{"compound": "rhombohedral LiRuS3", "space_group": "R-3", "method": "PBEsol+DMFT", "maximum dynamically screened moment of a d shell in the paramagnetic state [μB]": 0.211, "largest instantaneous d-electron local moment [μB]": 1.571, "mass enhancement factor": 1.149}
{"compound": "orthorhombic La2NiSe4", "space_group": "Fmmm", "method": "PBEsol+DMFT", "maximum dynamically screened moment of a d shell in the paramagnetic state [μB]": 0.547, "largest instantaneous d-electron local moment [μB]": 1.080, "mass enhancement factor": 2.789}
{"compound": "rock salt niobium monocarbide", "space_group": "Fm-3m", "system": "biaxial ε_∥ = +0.8%, (110) plane", "method": "PBEsol+DMFT", "maximum dynamically screened moment of a d shell in the paramagnetic state [μB]": 0.000, "largest instantaneous d-electron local moment [μB]": 1.654, "mass enhancement factor": 1.057}
{"compound": "tetragonal SiNbO4", "space_group": "I-4m2", "method": "PBEsol+DMFT", "maximum dynamically screened moment of a d shell in the paramagnetic state [μB]": 0.464, "largest instantaneous d-electron local moment [μB]": 1.497, "mass enhancement factor": 1.495}
{"compound": "monoclinic Mn2Pd2Ni3", "space_group": "C2/m", "method": "PBEsol+DMFT", "maximum dynamically screened moment of a d shell in the paramagnetic state [μB]": 3.713, "largest instantaneous d-electron local moment [μB]": 3.838}
{"compound": "tetragonal Fe5B2Si", "space_group": "I4/mcm", "method": "PBEsol+DMFT", "maximum dynamically screened moment of a d shell in the paramagnetic state [μB]": 0.922, "largest instantaneous d-electron local moment [μB]": 1.931, "mass enhancement factor": 2.258}
{"compound": "tetragonal Ti5N4", "space_group": "I4/m", "method": "PBEsol+DMFT", "maximum dynamically screened moment of a d shell in the paramagnetic state [μB]": 0.165, "largest instantaneous d-electron local moment [μB]": 1.529, "mass enhancement factor": 1.191}
{"compound": "InCoF6", "space_group": "R-3", "method": "PBEsol+DMFT", "maximum dynamically screened moment of a d shell in the paramagnetic state [μB]": 3.813, "largest instantaneous d-electron local moment [μB]": 3.835}